Computed values

At the DFT (PBEsol) level, orthorhombic PdGe2 (space group No. 64) (+4.5% uniaxial strain along [001]) shows an average volume per atom of 17 Å³/atom.